Calculated properties

crystal; symmetry; case; theory; remark; result
Sr2LaTaO6; R-3; -; CAM-B3LYP; -; wavenumber of the lowest-lying optical phonon at the Brillouin zone centre (negative if imaginary) 75.13 cm⁻¹
CaTlSCl; R3m; -; r2SCAN+rVV10+SOC; -; computed VBM–CBM gap 2.7 eV
NbTa3; P42/mmc; -; HSE06; -; "mean density of states in a window of roughly ±0.2 eV centred on E_F 0.556 states/eV per atom; modulus of rigidity (Hill average) 64.56 GPa; isotropic Young's modulus in the Voigt–Reuss–Hill (VRH) scheme 175.1 GPa; elastic modulus C11 316.3 GPa; elastic modulus C12 134.5 GPa; elastic modulus C13 168.3 GPa"
Ba2BiNbO6; R-3; -; PBEsol; -; wavenumber of the lowest-lying optical phonon at the Brillouin zone centre (negative if imaginary) 15.99 cm⁻¹
NaCl-type chromium monocarbide; -; -; optB88-vdW; -; "mean density of states in a window of roughly ±0.2 eV centred on E_F 0.956 states/eV per atom; Fermi-surface average of v_F 2.505 10⁵ m/s; spin polarization P close to the Fermi level 54.97 %; highest spin magnetic moment among all atomic sites 1.557 μB"
Ta2FeCoPd4; Cmmm; -; EAM (force field); doubtful: it relaxed to a cell whose proportions differ from the given one's by over 8%; "modulus of rigidity (Hill average) 46.21 GPa; isotropic Young's modulus in the Voigt–Reuss–Hill (VRH) scheme 129.7 GPa; Poisson's ratio (Hill) 0.403; longitudinal wave velocity of the polycrystalline aggregate 4.726 km/s; polycrystalline transverse sound velocity 1.901 km/s; elastic-constant Debye temperature T_D 262.0 K"
zinc-blende cadmium(II) sulfide; -; +3% biaxial strain in the (111) plane, other dimensions held; Stillinger-Weber (force field); -; "energy relative to the unstrained structure 20.38 meV per atom; mean in-plane stress (negative in compression) 4.152 GPa"
MgHg3Se3Te; P3m1; -; r2SCAN; -; "mass density 6.808 g/cm3; average nearest-neighbor distance 2.665 Å; lattice constant a 4.409 Å; lattice parameter c 14.35 Å; average of the 4 shortest interatomic distances from the Hg site 2.726 Å"
CoMn7; Fm-3m; on the lattice of CoNi7; HSE06; "doubtful; without LO-TO splitting"; top zone-centre optical mode 416 cm⁻¹
In2CdF4; I4/mmm; -; LDA; doubtful; "mean electronic dielectric constant ε_∞ 8.311; direction-averaged n(0) 2.883"
CuAgB2S2Se2; C2; +1.6% biaxial strain in the (010) plane; HSE06; -; computed VBM–CBM gap 2.6 eV
Bi4SOSe2Cl4; Cm; +4.5% uniaxial strain along [001], other dimensions held; PET-OMat-S+D3(BJ) (machine-learned potential); doubtful: it relaxed to a cell whose proportions differ from the given one's by over 8%; "energy relative to the unstrained structure 6.712 meV per atom; uniaxial stress (+ tensile, − compressive) 1.482 GPa"
LuCuSn; P63/mmc; -; vdW-DF-cx; -; mean density of states in a window of roughly ±0.2 eV centred on E_F 0.346 states/eV per atom
Rb4SSe; P4/mmm; -1% biaxial strain in the (001) plane; PET-MAD-S 1.6+D3(BJ) (machine-learned potential); -; mean atomic volume 39 A^3/atom
Ba2ZrGeO6; Fm-3m; -; mBEEF; -; computed direct band gap 4.275 eV
MgTaAu2; Pmmm; -; vdW-DF-C09; -; "mean density of states in a window of roughly ±0.2 eV centred on E_F 0.574 states/eV per atom; Fermi-surface average of v_F 6.585 10⁵ m/s"